Simulation summary

Formula	Space group	Case	Theory	Remark	Result
Al₈N₂As₄SbP	Fmm2	-	r²SCAN	-	hole eff. mass (directional harmonic avg.) 0.322 m_0; E_mix (ref. Al₄NAs₂Sb and Al₄NAs₂P, both Pmm2) 6.948 meV per atom
hafnium zirconium titanium sulfide HfZrTi₂S₈	P1	-	GGA-PBEsol	-	hole eff. mass (directional harmonic avg.) 0.388 m_0
rubidium sodium lithium oxide RbNaLi₂O₂	Pmn2₁	-	PBEsol+D3(BJ)	-	hole eff. mass (directional harmonic avg.) 1.792 m_0
In3Se2S	Cm	sheet, 1 layer	PBE+D3(BJ)	doubtful	hole eff. mass (directional harmonic avg.) 4.125 m_0
indium gallium aluminum phosphide In₃GaAl₂P₆	P1	-	GGA-PBE	-	hole eff. mass (directional harmonic avg.) 0.226 m_0; E_mix (ref. Ga₂AlP₃ and In₂AlP₃, both Imm2) 6.461 meV per atom
scandium indium gallium nitride ScInGaN₃	Cm	-	GGA-PBEsol	-	hole eff. mass (directional harmonic avg.) 0.702 m_0
WSeTe	P3̄m1	-	r2SCAN+D3(BJ)	doubtful: the gap is so narrow that the bands may be inverted	hole eff. mass (directional harmonic avg.) 1.060 m_0
β-gallium(II) sulfide	P6₃/mmc	sheet, 3 ML	PBE+D3(BJ)	-	hole eff. mass (directional harmonic avg.) 4.881 m_0
ordered CdS₀.₂Te₀.₈	Cm	-	GGA-PBEsol	doubtful: the gap is so narrow that the bands may be inverted	hole eff. mass (directional harmonic avg.) 0.122 m_0
CdZn₃Se₂Te₂	Cmm2	-	GGA-PBE	-	hole eff. mass (directional harmonic avg.) 0.175 m_0; G_VRH 21.10 GPa; polycrystalline Young's modulus (Hill) 55.01 GPa; isotropic Poisson ratio (VRH) 0.303; longitudinal sound speed in the polycrystalline material 3.740 km/s; polycrystalline shear wave velocity 1.986 km/s
In2AlPAs2	P3m1	-	PBEsol+D3	-	hole eff. mass (directional harmonic avg.) 0.087 m_0
BN	P-6m2	sheet, 2 layers	r2SCAN+rVV10	-	hole eff. mass (directional harmonic avg.) 1.443 m_0